Compound  Symmetry  Theory  Result
Ag2InSbO6  Ibca  r2SCAN+rVV10  calculated minimum vertical gap between the valence and conduction bands 0.54 eV
CuFeHf2O6  P21/c  r2SCAN+U  calculated minimum vertical gap between the valence and conduction bands 1.12 eV
SrBeO2  P3121  DFT-HSE06  calculated minimum vertical gap between the valence and conduction bands 6.43 eV
ZnNbF6  Pnma  DFT-r2SCAN  calculated minimum vertical gap between the valence and conduction bands 1.54 eV
LiCu2BP2O8(OH)2  C2/c  DFT-HSE06  calculated minimum vertical gap between the valence and conduction bands 4.27 eV
SbO2F  P21/c  DFT-HSE06  calculated minimum vertical gap between the valence and conduction bands 3.22 eV
Si3PCl  Pca21  DFT-HSE06  calculated minimum vertical gap between the valence and conduction bands 2.56 eV
LiAlSiSe4  I-4  HSEsol  calculated minimum vertical gap between the valence and conduction bands 3.80 eV; calculated band gap in the presence of spin-orbit coupling 3.71 eV; theoretical density 3.71 g/cm³; E_hull (compound itself excluded from the hull) 14 meV/atom
MgC2  P42/mnm  DFT-HSE06  calculated minimum vertical gap between the valence and conduction bands 3.99 eV
ScSiTe3  R-3  DFT-HSE06  calculated minimum vertical gap between the valence and conduction bands 1.76 eV
BiNbSe4  P2/c  r2SCAN+rVV10  calculated minimum vertical gap between the valence and conduction bands 0.79 eV
AlCrO3  R-3  r2SCAN+U  calculated minimum vertical gap between the valence and conduction bands 3.84 eV
TlLaO3  Pnma  DFT-HSE06  calculated minimum vertical gap between the valence and conduction bands 1.97 eV; theoretical density 8.64 g/cm³; E_hull (compound itself excluded from the hull) 60 meV/atom
Li3AlF6  Pm-3n  r2SCAN0  calculated minimum vertical gap between the valence and conduction bands 10.99 eV; theoretical density 2.51 g/cm³
CsK2CuGe4  Pnma  DFT-HSE06  calculated minimum vertical gap between the valence and conduction bands 0.82 eV; calculated band gap in the presence of spin-orbit coupling 0.81 eV
Ni2SnO4  Cmmm  r2SCAN+U  calculated minimum vertical gap between the valence and conduction bands 3.48 eV